Computed values

Q: What does DFT-PBE give for a (001)-oriented slab of Ta (about 10 Å thick)?
A: The near-Fermi-level density of states (DOS, window half-width ≈ 0.2 eV) is 0.858 states/eV per atom.

Task: estimate the RPBE result for a (100)-oriented slab of IrO₂ (about 11 Å thick, with S for the outermost O).
Answer: near-Fermi-level density of states (DOS, window half-width ≈ 0.2 eV) 0.624 states/eV per atom

Q: What does DFT-PBE give for HfGa (P-6m2)?
A: The near-Fermi-level density of states (DOS, window half-width ≈ 0.2 eV) is 1.054 states/eV per atom and the average Fermi velocity is 3.931 10⁵ m/s.

Q: What does DFT (LDA) give for CoAl₃ (R-3m)?
A: The near-Fermi-level density of states (DOS, window half-width ≈ 0.2 eV) is 0.547 states/eV per atom, the average Fermi velocity is 4.750 10⁵ m/s, the electron spin polarization in an energy window around EF is -15.36 % and the largest on-site spin moment is 0.416 Bohr magnetons.

Q: What does DFT-PBEsol give for Mo₂Re (100) (Fmmm) (7.8 Å film)?
A: The near-Fermi-level density of states (DOS, window half-width ≈ 0.2 eV) is 1.151 states/eV per atom.

Q: What does AM05 give for RhCo (11-20) (R-3m) (5.3 Å film)?
A: The near-Fermi-level density of states (DOS, window half-width ≈ 0.2 eV) is 1.420 states/eV per atom, the electron spin polarization in an energy window around EF is -36.53 % and the largest on-site spin moment is 2.058 Bohr magnetons.

Q: What does r2SCAN+rVV10 give for PdTaNbS₆ (Cm)?
A: The near-Fermi-level density of states (DOS, window half-width ≈ 0.2 eV) is 0.136 states/eV per atom.

Q: What does vdW-DF2 give for HfTiGe₂ (Amm2)?
A: The near-Fermi-level density of states (DOS, window half-width ≈ 0.2 eV) is 0.404 states/eV per atom and the average Fermi velocity is 3.805 10⁵ m/s.

Task: estimate the DFT-r2SCAN result for the (010) surface of IrMoO5 (Amm2) (7.9 Å film).
Answer: near-Fermi-level density of states (DOS, window half-width ≈ 0.2 eV) 0.315 states/eV per atom

Task: estimate the DFT (LDA) result for RuIrO₄ (010) (Cmmm) (12.6 Å film).
Answer: near-Fermi-level density of states (DOS, window half-width ≈ 0.2 eV) 0.555 states/eV per atom

Q: What does RPBE give for the (100) surface of Ag2CuSn (Pmmn) (4.7 Å film)?
A: The near-Fermi-level density of states (DOS, window half-width ≈ 0.2 eV) is 0.545 states/eV per atom.

Task: estimate the optB88-vdW result for MnP-type NiSi (001) (Pnma) (11.0 Å film).
Answer: near-Fermi-level density of states (DOS, window half-width ≈ 0.2 eV) 0.388 states/eV per atom

Q: What does DFT-r2SCAN give for Ti₂CN (R-3m)?
A: The near-Fermi-level density of states (DOS, window half-width ≈ 0.2 eV) is 0.312 states/eV per atom and the average Fermi velocity is 6.339 10⁵ m/s.

Task: estimate the DFT-PBE result for TaWMo (100) (Fmm2) (8.0 Å film).
Answer: near-Fermi-level density of states (DOS, window half-width ≈ 0.2 eV) 1.016 states/eV per atom

Task: estimate the DFT-r2SCAN result for the (11-20) surface of VMoN2 (P63/mmc) (6.9 Å film).
Answer: near-Fermi-level density of states (DOS, window half-width ≈ 0.2 eV) 0.588 states/eV per atom

Task: estimate the DFT-PBE result for Ni₂Cu (100) (I4/mmm) (3.7 Å film).
Answer: near-Fermi-level density of states (DOS, window half-width ≈ 0.2 eV) 1.237 states/eV per atom, electron spin polarization in an energy window around EF -73.37 % and largest on-site spin moment 0.769 Bohr magnetons